DFT results

MACE-MPA-0 (machine-learned potential) run on Hf2ZrC3 (10-10) surface (space group P-3m1), slab thickness = 5.7 Å finished: surface energy per unit area = 3.56 J m⁻²
DFT (PBEsol) run on CoZnTe2 (10-10) surface (space group P-3m1), slab thickness = 3.6 Å finished: surface energy per unit area = 0.58 J m⁻²
DFT (PBE) run on ordered NiGe0.5Si0.5 (010) surface (space group Pmc21), slab thickness = 16.9 Å (remark: doubtful: it includes the strain energy of another functional's geometry) finished: surface energy per unit area = 2.03 J m⁻²
DFT (PBEsol) run on Mg2Zn4S3Te3 (010) surface (space group Cm), slab thickness = 6.2 Å finished: surface energy per unit area = 0.26 J m⁻²
DFT (PBEsol) run on InSn (110) surface (space group P4/mmm), slab thickness = 11.7 Å (remark: doubtful: it includes the strain energy of another functional's geometry) finished: surface energy per unit area = 0.56 J m⁻²
DFT (PBEsol) run on ordered Sc0.6In0.2Al0.2N (110) surface (space group I4mm), slab thickness = 8.9 Å finished: surface energy per unit area = 1.05 J m⁻²
PET-OMat-S (machine-learned potential) run on YInN2 (110) surface (space group P4/mmm), slab thickness = 4.8 Å finished: surface energy per unit area = 0.73 J m⁻²
EAM (force field) run on Pd2Au (001) surface (space group Cmcm), slab thickness = 7.9 Å finished: surface energy per unit area = 1.41 J m⁻²